PBEsol+D3 gives the (100) surface of K4AgCl5 in I4 (14.3 Å film) (remark: doubtful: it includes the strain energy of another functional's geometry) a surface energy of 0.35 J/m2.
HSE12s predicts that a (100)-oriented Ir5Ta surface in No. 65 (3.9 Å thick film) has a work function of 5.11 eV.
PBEsol predicts that a (100)-oriented GaPt2YGe surface in No. 129 (8.3 Å thick film) has a work function of 4.25 eV.
HSE06 predicts that the neutral Cd vacancy (V_Cd) (next to 4 Se) in ordered CdSe0.75Te0.25 in No. 38 (32-atom supercell) (remark: doubtful) has a net spin moment of the cell of 0.499 μB and a largest spin moment on one atom of 0.138 μB.